Calculated properties

With GGA-PBE, we obtain for VNbO4 (space group Cmmm) (remark: doubtful: it includes the strain energy of another functional's geometry) a relative energy vs. the Pc polymorph of 20.66 meV/atom.
With SCAN, we obtain for M'-LuTaO4 (remark: doubtful: it includes the strain energy of another functional's geometry) a relative energy vs. the Pc polymorph of -32.63 meV/atom.